DFT results

At the DFT-r2SCAN level, Mg3Pd3Ga2(1 1 0) [Cmcm, No. 63] (7.7-Å-thick slab) shows a work function of 3.9 eV.
According to DFT-PBEsol, the (0 0 1) surface of SmOF (samarium oxide fluoride) [Pnma, No. 62] (10.2-Å-thick slab) has a work function of 4.5 eV.
According to DFT-PBEsol, a freestanding sheet of Hf2NbTe6 has a work function of 4.6 eV.
According to DFT-PBEsol, SrIrGe3(1 0 0) [I4mm, No. 107] (8.9-Å-thick slab) has a work function of 4.0 eV.